Calculated properties

hexagonal ZrMgSi (P6̄m2)
functional: HISS
Θ_D (elastic): 454.7 K

RbLiZnTe2 (P3m1)
functional: PBEsol
Θ_D (elastic): 190.3 K

tetragonal Y₂CuGa (P4/mmm)
functional: PBEsol
Θ_D (elastic): 298.2 K

Ca2SnF8 (C2/m)
functional: PBEsol
Θ_D (elastic): 368.2 K

Rb3AuI2 (I4/mmm)
functional: LDA
Θ_D (elastic): 110.0 K

tetragonal Ac₂SeSBr₂ (P4̄m2)
functional: PBEsol
Θ_D (elastic): 166.9 K

monoclinic Pb₂ZnSn₃S₆ (C2/m)
functional: PBEsol
Θ_D (elastic): 207.7 K

monoclinic Ba₂MnH₇ (Cm)
functional: HSE06
Θ_D (elastic): 256.4 K

orthorhombic Ca₅SSe₄ (Immm)
functional: PBEsol
Θ_D (elastic): 354.0 K
hole eff. mass (directional harmonic avg.): 0.396 m0

chalcopyrite ZnSiSb₂
functional: rev-vdW-DF2
Θ_D (elastic): 263.9 K

hexagonal La₂LuScO₆ (P6̄m2)
functional: PBEsol
Θ_D (elastic): 339.9 K

orthorhombic Zr₂RuSi₂ (Immm)
functional: PBEsol
Θ_D (elastic): 499.8 K

monoclinic Ba₄Au₂AsP (P2/m)
functional: PBEsol
Θ_D (elastic): 153.8 K

Cd3Mg2STe4 (R3m)
functional: PBEsol
Θ_D (elastic): 175.1 K

tetragonal Li₄SSe (P4/mmm)
functional: LDA
Θ_D (elastic): 473.0 K

BaPtGa (P-6m2)
functional: BLYP
Θ_D (elastic): 136.7 K